Simulation summary

Q: What does HSE06 hybrid DFT give for interstitial cobalt in baddeleyite-type HfO2 (spin magnetic moments of 1 and 0 μB in charge states -2 and -3, respectively) (remark: one charge is never the lowest (negative U); may be a broken-symmetry spin state; such barriers missed their lab check, and real ones can be far lower)?
A: The classical capture barrier from the configuration-coordinate curves (electron capture at charge -2) is 0.10 eV and the Marcus capture barrier (electron capture at charge -2) is 0.10 eV.